formula; method; remark; result
single Pb adatom on a MoSe2 monolayer; transition-state theory on PBEsol; "the same calculation in r2SCAN+rVV10 missed its lab check on barriers; the prefactor is assumed, and may be tenfold off; only a scale, as the barrier is under 3 kT"; "rate per path of hopping in the easiest direction (250 °C) 1.2e+12 s⁻¹; rate per path of hopping in the easiest direction (400 °C) 2.5e+12 s⁻¹"
isolated N adatom on the clean (010) surface of NiSi (space group Pnma, shortest axis b); transition-state theory on RPBE with r2SCAN+rVV10's prefactor; "the same calculation in r2SCAN+rVV10 missed its lab check on barriers; probably depends on the cell's size; the thin slab distorts; the surface is metastable, as it has a lower form"; "rate per path of hopping in the easiest direction (25 °C) 2.3e-14 s⁻¹; rate per path of hopping in the easiest direction (100 °C) 5.3e-09 s⁻¹; rate per path of hopping in the easiest direction (250 °C) 0.0070 s⁻¹; rate per path of hopping in the easiest direction (400 °C) 18 s⁻¹"
single Ga adatom on Cl-terminated Si(111) (one Cl per surface Si atom); transition-state theory on HSE06//r2SCAN+rVV10 with r2SCAN+rVV10's prefactor; "the same calculation in r2SCAN+rVV10 missed its lab check on barriers; the program warned about an electronic state; may depend on the cell and k-mesh; only a scale, as the barrier is under 3 kT"; rate per path of hopping in the easiest direction (400 °C) 1.7e+11 s⁻¹
one adsorbed Sn atom on an Ru(0001) substrate; transition-state theory on r2SCAN+rVV10; "this method missed its lab check on barriers; the program warned about an electronic state"; "rate per path of hopping in the easiest direction (25 °C) 1.9e+10 s⁻¹; rate per path of hopping in the easiest direction (100 °C) 4.5e+10 s⁻¹"
single titanium adatom on platinum (111) subjected to 3% in-plane biaxial compression; transition-state theory on r2SCAN+rVV10; "not checked against measurements; the program warned about an electronic state"; "rate per path of hopping in the easiest direction (25 °C) 7.8e+09 s⁻¹; rate per path of hopping in the easiest direction (100 °C) 2.8e+10 s⁻¹; rate per path of hopping in the easiest direction (250 °C) 1.2e+11 s⁻¹"
a single Ge adatom on Ni(100); transition-state theory on RPBE; the same calculation in r2SCAN+rVV10 missed its lab check on barriers; "rate per path of hopping in the easiest direction (25 °C) 20 s⁻¹; rate per path of hopping in the easiest direction (100 °C) 3700 s⁻¹; rate per path of hopping in the easiest direction (250 °C) 1.4e+06 s⁻¹; rate per path of hopping in the easiest direction (400 °C) 3.7e+07 s⁻¹"
a single F adatom on Rh(100); transition-state theory on r2SCAN+rVV10; "this method missed its lab check on barriers; the program warned about an electronic state"; "rate per path of hopping in the easiest direction (25 °C) 2.3e+10 s⁻¹; rate per path of hopping in the easiest direction (100 °C) 7.2e+10 s⁻¹; rate per path of hopping in the easiest direction (250 °C) 2.6e+11 s⁻¹"
isolated Pt_ad on Ta(110) (biaxial tension, ε = 1.5%); transition-state theory on r2SCAN+rVV10; not checked against measurements; "rate per path of hopping in the easiest direction (25 °C) 2.7 s⁻¹; rate per path of hopping in the easiest direction (100 °C) 570 s⁻¹; rate per path of hopping in the easiest direction (250 °C) 260000 s⁻¹; rate per path of hopping in the easiest direction (400 °C) 7.6e+06 s⁻¹"
a single Au adatom on bare ZrN(100); transition-state theory on rev-vdW-DF2 with r2SCAN+rVV10's prefactor; "the same calculation in r2SCAN+rVV10 missed its lab check on barriers; the program warned about an electronic state; only a scale, as the barrier is under 3 kT"; "rate per path of hopping in the easiest direction (25 °C) 9.5e+10 s⁻¹; rate per path of hopping in the easiest direction (100 °C) 1.6e+11 s⁻¹; rate per path of hopping in the easiest direction (250 °C) 3e+11 s⁻¹; rate per path of hopping in the easiest direction (400 °C) 4.1e+11 s⁻¹"
a single Pb adatom on monolayer 1T-PtSe2; transition-state theory on r2SCAN+rVV10; "this method missed its lab check on barriers; may depend on the cell and k-mesh; only a scale, as the barrier is under 3 kT"; "rate per path of hopping in the easiest direction (25 °C) 1.3e+11 s⁻¹; rate per path of hopping in the easiest direction (100 °C) 2.1e+11 s⁻¹; rate per path of hopping in the easiest direction (250 °C) 3.4e+11 s⁻¹; rate per path of hopping in the easiest direction (400 °C) 4.5e+11 s⁻¹"
single iridium adatom on aluminum (111) subjected to 3% in-plane biaxial compression; transition-state theory on PBEsol; "not checked against measurements; the prefactor is assumed, and may be tenfold off"; "rate per path of hopping in the easiest direction (25 °C) 2.5e+09 s⁻¹; rate per path of hopping in the easiest direction (100 °C) 1.5e+10 s⁻¹; rate per path of hopping in the easiest direction (250 °C) 1.3e+11 s⁻¹; rate per path of hopping in the easiest direction (400 °C) 4.4e+11 s⁻¹"
isolated Ag_ad on W(110) (biaxial tension, ε = 3%); transition-state theory on r2SCAN+rVV10; not checked against measurements; "rate per path of hopping in the easiest direction (25 °C) 7.9e+07 s⁻¹; rate per path of hopping in the easiest direction (100 °C) 4.6e+08 s⁻¹; rate per path of hopping in the easiest direction (250 °C) 3.5e+09 s⁻¹; rate per path of hopping in the easiest direction (400 °C) 1.1e+10 s⁻¹"
isolated F adatom on clean wurtzite ZnO(10-10); transition-state theory on rev-vdW-DF2 with r2SCAN+rVV10's prefactor; the same calculation in r2SCAN+rVV10 missed its lab check on barriers; "rate per path of hopping in the easiest direction (25 °C) 1.5e+07 s⁻¹; rate per path of hopping in the easiest direction (100 °C) 2.1e+08 s⁻¹; rate per path of hopping in the easiest direction (250 °C) 4.4e+09 s⁻¹; rate per path of hopping in the easiest direction (400 °C) 2.4e+10 s⁻¹"
isolated Al_ad on Au(111) (biaxial tension, ε = 3%); transition-state theory on RPBE with r2SCAN+rVV10's prefactor; "not checked against measurements; the search for paths was incomplete; the adatom is metastable, as it's lower once it enters or rearranges the surface; a saddle lies slightly off the traced path; only a scale, as the barrier is under 3 kT"; rate per path of hopping in the easiest direction (400 °C) 5e+11 s⁻¹
isolated silver adatom on a two-layer pseudomorphic silver film on the (110) surface of molybdenum; transition-state theory on RPBE with r2SCAN+rVV10's prefactor; "not checked against measurements; the search for paths was incomplete; a lower route may have been missed; probably depends on the cell's size; the added element's arrangement is assumed"; "rate per path of hopping in the easiest direction (25 °C) 4.3e+09 s⁻¹; rate per path of hopping in the easiest direction (100 °C) 1.5e+10 s⁻¹; rate per path of hopping in the easiest direction (250 °C) 6e+10 s⁻¹"
a single Co adatom on Cu(100) with Pb in a quarter of its top layer; transition-state theory on PBEsol with r2SCAN+rVV10's prefactor; "not checked against measurements; the adatom is metastable, as it's lower once it enters or rearranges the surface; the added element's arrangement is assumed"; "rate per path of hopping in the easiest direction (25 °C) 440 s⁻¹; rate per path of hopping in the easiest direction (100 °C) 44000 s⁻¹; rate per path of hopping in the easiest direction (250 °C) 8.2e+06 s⁻¹; rate per path of hopping in the easiest direction (400 °C) 1.5e+08 s⁻¹"
single Ir adatom on diamond(111) with one H on each top C atom; transition-state theory on HSE06//r2SCAN+rVV10; "the same calculation in r2SCAN+rVV10 missed its lab check on barriers; it has partly or wholly broken a bond of the surface; the prefactor is assumed, and may be tenfold off"; "rate per path of hopping in the easiest direction (25 °C) 5.8e-14 s⁻¹; rate per path of hopping in the easiest direction (100 °C) 1.2e-08 s⁻¹; rate per path of hopping in the easiest direction (250 °C) 0.016 s⁻¹; rate per path of hopping in the easiest direction (400 °C) 41 s⁻¹"
single P adatom on bare CoSi2(111), ending in a Si-Co-Si trilayer; transition-state theory on r2SCAN+rVV10; "this method missed its lab check on barriers; the prefactor is assumed, and may be tenfold off"; "rate per path of hopping in the easiest direction (25 °C) 1.4e+07 s⁻¹; rate per path of hopping in the easiest direction (100 °C) 2.3e+08 s⁻¹; rate per path of hopping in the easiest direction (250 °C) 6.5e+09 s⁻¹; rate per path of hopping in the easiest direction (400 °C) 4.4e+10 s⁻¹"
one adsorbed Pd atom on an Ir(100) substrate; transition-state theory on r2SCAN+rVV10; this method missed its lab check on barriers; "rate per path of hopping in the easiest direction (25 °C) 0.0045 s⁻¹; rate per path of hopping in the easiest direction (100 °C) 4.3 s⁻¹; rate per path of hopping in the easiest direction (250 °C) 10000 s⁻¹; rate per path of hopping in the easiest direction (400 °C) 790000 s⁻¹"
one adsorbed Os atom on an Fe(100) substrate; transition-state theory on RPBE; the same calculation in r2SCAN+rVV10 missed its lab check on barriers; "rate per path of hopping in the easiest direction (25 °C) 4.1e-05 s⁻¹; rate per path of hopping in the easiest direction (100 °C) 0.10 s⁻¹; rate per path of hopping in the easiest direction (250 °C) 730 s⁻¹; rate per path of hopping in the easiest direction (400 °C) 100000 s⁻¹"
single Cl atom adsorbed on clean TiC(100); transition-state theory on r2SCAN+rVV10; this method missed its lab check on barriers; "rate per path of hopping in the easiest direction (25 °C) 2.8e+08 s⁻¹; rate per path of hopping in the easiest direction (100 °C) 1.7e+09 s⁻¹; rate per path of hopping in the easiest direction (250 °C) 1.3e+10 s⁻¹; rate per path of hopping in the easiest direction (400 °C) 4e+10 s⁻¹"
single Al atom adsorbed on monolayer 1T-ZrS2; transition-state theory on PBEsol with r2SCAN+rVV10's prefactor; the same calculation in r2SCAN+rVV10 missed its lab check on barriers; "rate per path of hopping in the easiest direction (25 °C) 3.4e+07 s⁻¹; rate per path of hopping in the easiest direction (100 °C) 3.5e+08 s⁻¹; rate per path of hopping in the easiest direction (250 °C) 5.1e+09 s⁻¹; rate per path of hopping in the easiest direction (400 °C) 2.2e+10 s⁻¹"